compound	case	method	remark	largest N-Rh-cod angle [degrees]
gaseous Rh(Me-amd)(cod)⁻	doublet, anion of: (1,5-cyclooctadiene)(N,N'-dimethylacetamidinato)rhodium	ωB97X-D3(BJ)	the ion is at best metastable	151